Calculated properties

rearranged, otherwise bare β-Si3N4(0001) slab with H adatoms at an areal density of 9.3 nm⁻², reaction H(g) → H(surface), 1.50 nm² cell / rev-vdW-DF2//r2SCAN+rVV10 (remark: not checked against measurements; a rebuilt layer, which a real surface needn't reach; its edge-sharing tetrahedra may be unusually reactive) / avg. reaction energy, zero to current coverage: -3.59 eV
initially bare ZrN(100), after replacing 1.2 N per nm² by 2 O each, reaction N(surface) + 2 H2O(g) → 2 O(surface) + NH3(g) + 1/2 H2(g), 0.84 nm² cell / rev-vdW-DF2//r2SCAN+rVV10 (remark: not checked against measurements) / avg. reaction energy, zero to current coverage: -1.64 eV
4H-SiC(000-1):H (1 ML H on the top C layer) after substitution of 9.2 H nm⁻² by F, reaction H(surface) + 1/2 F2(g) → F(surface) + 1/2 H2(g), 0.98 nm² cell / HSE06//r2SCAN+rVV10 (remark: r2SCAN+rVV10 missed its lab check on metals; a rebuilt layer, which a real surface needn't reach; on the hexagonally stacked one of this polytype's two terraces; this coverage is unstable against its neighbours, or a lower structure was missed) / avg. reaction energy, zero to current coverage: -2.36 eV
initially bare monoclinic WO3(001), after replacing 1.8 O per nm² by 2 Br each, reaction O(surface) + 2 HBr(g) → 2 Br(surface) + H2O(g), 1.08 nm² cell / RPBE//r2SCAN+rVV10 (remark: not checked against measurements) / avg. reaction energy, zero to current coverage: 0.33 eV / coverage-averaged reaction energy, 0.9 nm⁻² → this coverage: 0.14 eV